DFT results

Crystal & Space group & Case & Theory & Remark & Result \\
\hline
T-phase (P42/nmc) ZrO2 (110) film with 6 layers of metal ions and vacuum on both sides & - & Miller indices referred to a 3.6 × 3.6 × 5.2 Å cell, 1 HF adsorbed per 26 Å² surface cell on each side & r2SCAN+rVV10 & not checked against measurements; it may have no barrier to the lower form; only metastable & γ_surf (mean of both faces, relative to the crystal and free HF at 0 K) 0.66 J/m²; E_rel w.r.t. monoclinic P21/c bulk and HF(g) at 0 K 243.1 meV per cation; average adsorption energy E_ads per HF molecule, referenced to the clean slab (negative if favourable) -2.436 eV; E_rel with respect to the lowest minimum located for this film 150 meV per cation \\
slab model of the orthorhombic Pca21 HfO2 (110) surface (free-standing, 8 cation layers) & - & P ∥ c, 3 × (O → NH) per face, 36 Å² cell & r2SCAN on r2SCAN+rVV10 geometries & not checked against measurements & γ_surf (mean of both faces, relative to the crystal and free NH3 and H2O at 0 K) 3.26 J/m²; ΔE vs. bulk m-phase (P21/c) and free NH3 and H2O at 0 K 989.4 meV per cation; parent-crystal ΔE vs. bulk monoclinic (P21/c) 61.7 meV per cation; energy per O-to-NH exchange on the clean film by reaction with NH3 and loss of H2O (products minus reactants) 1.090 eV \\
slab model of the orthorhombic Pca21 Hf0.5Zr0.5O2 (100) surface (free-standing, 6 cation layers) & - & polar axis along c, alternating Hf and Zr planes, 4 H2O adsorbed per 26 Å² surface cell on each side & one-shot HSE06 on r2SCAN+rVV10 orbitals and geometries & the same calculation in r2SCAN+rVV10 missed its lab check & γ_surf (mean of both faces, relative to the crystal and free H2O at 0 K) -0.70 J/m²; average adsorption energy E_ads per H2O molecule, referenced to the clean slab (negative if favourable) -0.857 eV \\
Pt2Si (diplatinum silicide) & I4/mmm & (103) surface, outer planes as cut: Pt/Si/Pt/Pt at depths of 0.0/0.4/0.9/1.8 Å, axes: 4.0 × 4.0 × 6.0 Å & optB88-vdW//rev-vdW-DF2 & not checked against measurements & γ_surf 1.72 J/m² \\
unsupported (110) thin film of fluorite-structured CeO2 (Fm-3m) with 3 cation layers & - & clean slab & one-shot HSE06 on r2SCAN+rVV10 orbitals and geometries & not checked against measurements & γ_surf (mean of both faces) 1.26 J/m²; energy relative to the bulk cubic (fluorite, Fm-3m) phase 1095.6 meV per cation \\
(001) slab in vacuum with 6 cation layers cleaved from bulk θ-Al2O3 (space group C2/m) & - & indexed on a 11.8 × 2.9 × 5.6 Å cell, 2×1 cell, with 1 × (O replaced by 2 F) on each face per 34 Å² cell & LDA on r2SCAN+rVV10 geometries & not checked against measurements & γ_surf (mean of both faces, relative to the crystal and free HF and H2O at 0 K) 0.85 J/m²; energy relative to the bulk α (corundum, R-3c) phase and free HF and H2O at 0 K 279.7 meV per cation; energy of the crystal that it was cut from relative to the bulk α (corundum, R-3c) phase 127.8 meV per cation; E_sub per substitution of 2 F for one O on the pristine slab, using HF and producing H2O (negative when energetically favoured) -3.809 eV; absolute vacuum-level difference between the two surfaces 0.00 eV \\
Ni2Si (dinickel silicide) & Pnma & (110) surface, outer planes as cut: Ni/Si/Si/Ni at depths of 0.0/0.1/0.4/0.5 Å, axes: 5.0 × 3.7 × 7.0 Å & optB88-vdW//rev-vdW-DF2 & not checked against measurements & γ_surf (at mid-range chemical potentials) 2.06 J/m² \\
freestanding 4-cation-layer (100) slab cleaved from bulk C2/m β-Ga2O3 & - & indices based on a 12.2 × 3.0 × 5.8 Å unit cell, bare surfaces & r2SCAN on r2SCAN+rVV10 geometries & not checked against measurements & γ_surf (mean of both faces) 0.67 J/m²; energy relative to the bulk β (C2/m) phase 184.2 meV per cation; absolute vacuum-level difference between the two surfaces 0.01 eV \\